Compound  Space group  System  Functional  Remark  Result
C4H5BrClN3  P-1, triclinic  at a pressure of 1 GPa  DFT (LDA)  doubtful  conduction-band effective mass 3.76 m_e
BiPSe3  P2_1/m, monoclinic  -  AM05  doubtful: the gap is so narrow that the bands may be crossed or inverted  calculated E_gap 0.09 eV
LaNd2SnO  P4/mmm, tetragonal  -  LDA+U  -  N(E) within ~0.2 eV of EF 0.894 states/eV per atom; spin polarization near the Fermi level 20.70 %; largest local spin magnetic moment μ_spin 2.998 μB
PbSi7C2  Cm, monoclinic  -  LAK  doubtful: it includes the strain energy of another functional's geometry  formation energy per atom 0.38 eV/atom
Sr6LiMgIn4  C2/m  -  DFT-HSE06  -  calculated E_gap 0.00 eV
Zr5Cu2Al  I4/mmm, tetragonal  -  PET-OMat-S (machine-learned potential)  -  atomic volume 19.1 A^3/atom
ordered Hf0.25Zr0.75P  P-3m1, trigonal  P-3m1 configuration, 5% heteroatomic pairs  PET-OMAD-S (machine-learned potential)  -  atomic volume 18.0 A^3/atom
PbB2ZrO6  R-3, rhombohedral  at a pressure of 4 GPa  DFT-HSE06  -  calculated E_gap 5.43 eV
CdSnO3  R-3c, rhombohedral  ε_biax = +2% in the (0001) plane, all other strains zero  DFT-r2SCAN  -  optical transition energy (median) 7.878 eV; strain energy 13.57 meV per atom; half-trace of the in-plane stress tensor (compression negative) 8.802 GPa
BiSb5Se6Te3  P3m1, trigonal  -  HSE06+D3  -  calculated direct band gap 0.920 eV
In4CuO7  C2/m  -  TM  -  N(E) within ~0.4 eV of EF 0.085 states/eV per atom
Mg3HfTi2Ag6  Cmmm  -  DFT-r2SCAN  -  formation energy per atom -0.06 eV/atom
Mg4AgAl3  P4/mmm, tetragonal  -  r2SCAN+SOC  -  atomic volume 18.7 A^3/atom
Sr2CrNbO6  Fm-3m  spins ferromagnetic  mTASK  -  magnetic moment 0.30 μB/atom
W2Mo2Ni  P1, triclinic  +0.75% (001) biaxial strain  DFT-PBEsol  doubtful: it relaxed to a cell whose proportions differ from the given one's by over 8%  N(E) within ~0.2 eV of EF 1.025 states/eV per atom; strain energy 1.273 meV per atom; half-trace of the in-plane stress tensor (compression negative) 2.062 GPa
CuAsS4  C2/m, monoclinic  -  r2SCAN+D3(BJ)  -  d_avg (S site to first-shell neighbours) 2.347 Å